Computed values

hybrid DFT (HSE06) predicts that Al-for-N substitution in the TiN(001)/a-Al2O3/TiN(001) stack (1.8 Å from the outermost atomic plane of the electrode at interface 1, coordinated by 1 Al and 5 Ti, 8.6×10¹³ cm⁻²) (remark: one site in one model; the defect moves or rebonds away from this site) has a Bader effective charge of the Al atom (negative = electrons gained) of 1.27 e.

optB88-vdW on rev-vdW-DF2 geometries gives an ordered monolayer of the aminosilane C16H21NSi (O-H* + R-SiMe2(NMe2) → O-SiMe2R* + HNMe2, R = biphenyl-4-yl) on α-quartz SiO2(0001) slab with a geminal hydroxyl coverage of 9.7 OH/nm² (coverage 3.25 molecules nm⁻², 2 per surface cell) (remark: not checked against measurements) a ΔE_rxn per molecule (vs uncoated surface + gas, negative if favourable) of -0.83 eV.

ωB97M-V/SMD//B3LYP-D4 predicts that Si-Si bond cleavage in SiH(SiH3)(OH)-SiH3 (a cluster model of silicon) by H3PO4 in aqueous solution (with 3 extra water molecules treated explicitly, 1 mol L⁻¹ etchant, direct pathway involving no adduct) (remark: this method missed its lab check) has an E_elec(RC) rel. to isolated reactants of -39.3 kJ mol⁻¹, an electronic energy of the transition state relative to the separated reactants (Si-O forms, Si-Si breaks and 2 H transfers) of 41.2 kJ/mol and an electronic energy of the product complex relative to the isolated reactants of -135.7 kJ mol⁻¹.

TASK gives a V_O–F complex near the Si(001)/Si4O5N2 interface (z = 0.3 Å into amorphous Si4O5N2, with z = 0 at interface 1) (remark: one site in one model; shallow levels aren't counted) a charge state of lowest formation energy with E_F at the silicon valence band edge of 0.00 e and an equilibrium defect charge for the Fermi level at E_C of Si of -1 e.

one-shot HSE06 on r2SCAN+rVV10 orbitals and geometries predicts that a freestanding (001)-oriented ZrO2 thin film 8 cation layers thick, cut from the ferroelectric orthorhombic Pca2_1 phase (P ∥ c, 2 H2O(ads) per face and 1 H⁺ transferred (+ face → − face) per 27 Å² cell) (remark: not checked against measurements; rough, as the bare film leaves this phase) has a H2O adsorption energy per cell relative to the bare film (negative = favorable) of -4.768 eV.

a mean-field microkinetic model on RPBE//rev-vdW-DF2 (worse than guessing on published processes) predicts that thermal ALD of Ni2Si on Ni-terminated δ-Ni2Si(100) (axes b < a < c) from Ni(Me-amd)2, then SiH2I2 (doses: 10 Pa for 2 s then 100 Pa for 10 s, with 5 s purges, Me-amd: N,N'-dimethylacetamidinate) (remark: this model missed its lab check; growth from the precursor alone may be false; the precursor already loosens a ligand as it lands; the model has no sink for the precursor's carbon, so any that stays limits growth; some by-products' volatility is assumed; saturation is unsure, as dense layers rebuild the surface; unlimited, CVD-like growth from an endless supply of gas, off the film's composition) has a net GPC (Ni, 100 °C) of 1900 atoms/nm², a net GPC (Si, 100 °C) of 0.069 atoms/nm², a net GPC (Ni, 200 °C) of 160000 atoms/nm², a net GPC (Si, 200 °C) of 7.3 atoms/nm², a net GPC (Ni, 300 °C) of 140000 atoms/nm² and a net GPC (Si, 300 °C) of 180 atoms/nm².

DFT-LDA predicts that wurtzite-structure GaN with 8.33% of its cation sites occupied by Yb (0 GPa, Ga44Yb4N48 quasirandom supercell, single configuration) (remark: the same calculation in r2SCAN+rVV10 missed its lab check) has a high-frequency dielectric constant perpendicular to the c axis of 5.83 and an electronic contribution-only relative permittivity ε_∞,33, 3 ∥ c of 6.00.

DFT (r2SCAN) gives a C atom occupying a Ce lattice site (C_{Ce}) in fluorite CeO2 a net atomic charge of C from Bader analysis, defect charge state +4 of 2.33 e and a net atomic charge of C from Bader analysis, defect charge state 0 of 2.33 e.

LC-ωPBE-D3(BJ)/SMD//B3LYP-D4 gives the aqueous oxidation of the Si-H bond of Si(AsH2)(SiH3)(OH)-H (a cluster model of silicon with arsenic) by HO2⁻ (3 additional explicit water molecules, 1 M etchant, stepwise oxidation) (remark: this method missed its lab check) a ΔG of the reactant complex vs. separated reactants (25 °C) of -12.8 kJ mol⁻¹, a free energy of the Si–O bond-forming transition state TS1 relative to the isolated reactants at 25 °C of 22.1 kJ mol⁻¹, a ΔG(INT) vs. separated reactants (adduct, 25 °C) of 2.5 kJ mol⁻¹, a relative free energy ΔG of transition state 2 (H–O formation with rupture of Si–H and O–O) at 25 °C with the separated reactants taken as zero of 87.4 kJ mol⁻¹ and a Gibbs free energy change from the separated reactants to the product complex at 25 °C of -454.1 kJ mol⁻¹.

PBEsol ΔSCF on HSE06 geometries gives an O atom (bonded to 4 Hf at 2.10 to 2.45 Å; 2.4 Å from the defect's centre; 2.5 Å into the monoclinic HfO2 from the interface) at an O vacancy (charge +1; spin moment 1 μB; 1.5 Å into the monoclinic HfO2 from the interface) in a stack of monoclinic HfO2(001) on amorphous SiO2 (remark: atoms' shifts narrowly missed their lab check; one small model of the interface) an initial-state part of the defect-induced O 1s BE shift (same atom, with vs. without the defect) of 0.60 eV and a final-state (screening) contribution to the O 1s binding energy shift relative to the same atom in the defect-free structure of -0.14 eV.

DFT (PBEsol) gives m-phase Hf0.5Zr0.5O2 (P21/c) containing gadolinium at 12.5% and niobium at 12.5% of all cations (0 GPa, Hf12Zr12Gd4Nb4O64 quasirandom supercell, single configuration) a mean static relative permittivity at constant strain of 21.4, a smallest principal component of the clamped static dielectric tensor of 17.1, an intermediate principal low-frequency dielectric constant at constant strain, ionic plus electronic of 22.4 and a largest eigenvalue of the static dielectric tensor at fixed strain of 24.8.

HSE06 ΔSCF on r2SCAN geometries predicts that an O atom (neighbours In at 2.07 Å (which has 5 O), In at 2.08 Å (6 O), In at 2.09 Å (5 O)) in amorphous In2O3 (defect-free, quenched sample 2) (remark: not checked against measurements; a learned potential made the glass) has a ΔE_B(O 1s) with respect to the pristine-film O average of -0.55 eV.

ωB97M-V/SMD//B3LYP-D4 gives the first transition state in the aqueous cleavage of the Si-N bond of Si(NH2)3-NH2 (a cluster model of silicon nitride) by water (helped by ethylenediamine) (3 further explicit waters, etchant at 1 mol/L, associative path; at this point: Si-O forms and H transfer) a Si-N WBO (bond to leaving group) of 0.71, an IAO partial charge of the central Si of 1.69 e, a leaving N atom charge (IAO) of -1.00 e and a Wiberg bond order (WBO) of the forming silicon–oxygen bond of 0.35.

HSE06 (relaxed in HSE06) gives N_O in amorphous In-Ga-Zn-O (In:Ga:Zn = 2:3:1) (O site, pre-defect bonds 1.87/2.04 Å to Ga and 2.26/2.41 Å to In, E_F = E_C, vs. ½N2 and ½O2) (remark: a learned potential made the glass; not checked against measurements, and a related check on crystals missed; one site in one model; may include the glass's own relaxation) a defect formation energy, q = +1 of 6.04 eV, a defect formation energy, q = 0 of 4.76 eV and a defect formation energy, q = -1 of 3.49 eV.

DFT (r2SCAN) predicts that interstitial H in amorphous In-Ga-Zn oxide (In:Ga:Zn = 3:1:2) (charge +1, as a hydroxyl whose O is bonded to Ga at 1.93 Å, In at 2.14 Å, with the next O 1.46 Å from H) (remark: a learned potential made the glass; this method's wavenumbers just missed their lab check) has a harmonic O–H stretch wavenumber of 2505 cm-1, a d(O–H) of 1.027 Å and a Bader net charge on hydrogen of 0.64 e.

r2SCAN+rVV10//rev-vdW-DF2 predicts that the reaction CH2* → CH* + H* on Si-terminated CoSi2(111) precovered with 16.1 Si per nm² (1.12 nm² cell) (remark: not checked against measurements) has an energy change of the surface reaction, each species adsorbed on its own of 0.51 eV.

ωB97M-V/C-PCM//B3LYP-D4 with no outer waters predicts that the aqueous ligand exchange [Co(H2O)6]³⁺ + C2O4²⁻ → [Co(C2O4)(H2O)4]⁺ + 2 H2O (ligand, in any protonation state: oxalate) (remark: the same calculation in ωB97M-V/SMD missed its lab check) has a log10 K_assoc at T = 25 °C of 45.6.

rev-vdW-DF2//r2SCAN+rVV10 predicts that the reaction HfCl4 → HfCl3* + Cl* on hydroxylated monoclinic HfO2(-111), with 2.3 terminal OH and 2.3 bridging OH per nm² (1.31 nm² cell) (remark: not checked against measurements; other bonds change too) has a reaction energy before product desorption, relative to the separated reactants of -2.39 eV.

DFT-LDA predicts that wurtzite-structure GaN with 4.17% of its cation sites occupied by Er (0 GPa, Ga46Er2N48 quasirandom supercell, single configuration) (remark: not checked against measurements) has a squared thickness-mode coupling factor k_t² of 2.2 %.

transition-state theory on r2SCAN+rVV10 predicts that hexafluoroacetylacetone (enol) adsorbed on Ru(0001) (clean surface) (cell footprint 1.01 nm²) has an Arrhenius activation energy for molecular desorption (250 °C) of 2.80 eV, a log10 of the frequency factor for molecular desorption in s⁻¹ at 250 °C of 19.9, a base-10 logarithm of the rate constant for desorption of the intact molecule in s⁻¹ at 150 °C of -13.5, a base-10 logarithm of the rate constant for desorption of the intact molecule in s⁻¹ at 250 °C of -7.1, a base-10 logarithm of the rate constant for desorption of the intact molecule in s⁻¹ at 350 °C of -2.8 and a base-10 logarithm of the rate constant for desorption of the intact molecule in s⁻¹ at 450 °C of 0.3.

HSE06 on r2SCAN+rVV10 geometries gives beryllium substituting for aluminum at the 180-degree domain wall on (11-20) in wurtzite AlN (inversion domain boundary of armchair type, q = -1, areal defect density 1/(107 Å²)) (remark: not checked against measurements; uncorrected for its images' field, which can attract the wall) an energy of attraction between the defect and the domain wall (negative if they repel) of 0.127 eV and a defect energy offset between the two domains, magnitude of 0.000 eV.

optB88-vdW//rev-vdW-DF2 predicts that Ta(HN(CH3)2)(N(CH3)2)4N adsorbed on N-terminated ε-TaN(10-11) (remark: the same calculation in rev-vdW-DF2 missed its lab check; some starts fell apart, so it may be short-lived) has a ΔE_f [Ta(s), CH4(g), NH3(g), H2(g) reference] of 4.03 eV.

LAK on r2SCAN geometries gives an O atom (bonded to 2 Ga and 1 Zn; 3.29 Å from the defect) at interstitial H (charge -1; as H on metal; nearest metals Zn at 1.7 Å, Zn at 1.7 Å, Zn at 2.6 Å, Ga at 2.6 Å and Zn at 3.4 Å) in a-Ga-Zn-O (cation ratio Ga:Zn = 1:2) (remark: such values missed their lab check; a learned potential made the glass; usually not the lowest form at this charge; the sign means little, as η is near 1) a ¹⁷O NMR quadrupolar coupling parameter C_Q of 4.76 MHz.

LC-ωPBE predicts that an O vacancy near the interface of amorphous SiO2 on amorphous InGaZnO4 (model 2) (5.4 Å into the amorphous SiO2 from interface 1, total charge 0, reaction: Si-Si + a free H atom → Si• + H-Si, or a bridge of H) (remark: one path at one site in one model; not checked against measurements) has an energy of the final state relative to the neutral site alone and a free H atom of -0.85 eV.